First-principles data

HSE06+D3(BJ) gives neutral Cu at an interstitial site (Cuᵢ) in trigonal Zn₃In₂Se₆ (P3m1, trigonal) (calculated in a cell of 33 atoms) a calculated max. energy gap near E_F of 0.651 eV and a calculated energy gap between occupied and unoccupied states of 0.000 eV.

SevenNet-0 (machine-learned potential) gives a neutral Sr vacancy in Sr3Ta4O12 (Im-3) (38-atom cell, from the pure elements) (remark: doubtful) a defect formation enthalpy ΔH_f of 1.91 eV.

BEEF-vdW gives Se incorporated on the O sublattice (Se_O) in monoclinic MgSc₂ZrO (P2/m, monoclinic) (site fraction 1/6) a density of states N(E) averaged over approximately E_F ± 0.4 eV of 0.720 states/eV per atom.

HSE06 hybrid DFT gives Se substituting for S (4-fold site) in AgAlS2 (P3m1) (12.5% Se) a unit cell dimension a of 3.546 Å, a unit cell dimension c of 6.896 Å, a mean dopant-site bond length (CN = 4) of 2.488 Å and a relative change in mean atomic volume of 2.099 %.

r²SCAN+D3(BJ)-ATM gives a neutral Y vacancy (site 1 of 3) in LaY3O6 (R3) (30-atom cell, from the pure elements) a defect formation enthalpy ΔH_f of 14.47 eV.

r2SCAN meta-GGA predicts that tetragonal Ta₅VPt₂ (P4̄m2, tetragonal) has a density of states N(E) averaged over approximately E_F ± 0.4 eV of 0.828 states/eV per atom, a DOS spin polarization near E_F of 11.42 %, a highest spin magnetic moment among all atomic sites of 1.231 μB and a mixing enthalpy with respect to Pm3̄n V₃Pt and Pm3̄n Ta₃Pt of 8.079 meV atom⁻¹.

r²SCAN+SOC predicts that a neutral Cu antisite on the Ag site (Cu_Ag) in orthorhombic AuAgCu₂ (Pmmm, orthorhombic) (32-atom supercell, elemental reference states) (remark: doubtful: it includes the strain energy of another functional's geometry) has a defect formation enthalpy ΔH_f of 0.03 eV.

vdW-DF3-opt2 gives tetragonal Pd₅Cu₄(110) (I4/mmm, tetragonal) (d_slab = 22.7 Å) a calculated bandgap of 0.00 eV.